DFT results

## a-SiO$_{2}$/largely crystalline HfO$_{2}$ with a mixed BaO_x–YO_x layer (50% Ba, 50% Y)
r2SCAN with HSE06's opening results
remark: a learned potential made the glass
computed slab E$_{g}$: 4.868 eV

## a-SiO$_{2}$/largely crystalline HfO$_{2}$ with a mixed ScO_x–CO_x layer (75% Sc, 25% C)
r2SCAN with HSE06's opening results
remark: a learned potential made the glass
computed slab E$_{g}$: 4.902 eV

## a-SiO$_{2}$/largely crystalline HfO$_{2}$ with a mixed DyO_x–ZrO_x layer (75% Dy, 25% Zr)
r2SCAN with HSE06's opening results
remark: a learned potential made the glass; 4f levels left out
computed slab E$_{g}$: 5.089 eV

## amorphous SiO2/largely crystalline HfO2 with an oxide layer of 50% Ca and 50% La, at 3.6×10¹⁴ cations/cm²
r2SCAN with HSE06's opening results
remark: a learned potential made the glass; this method failed its lab check
computed slab E$_{g}$: 4.951 eV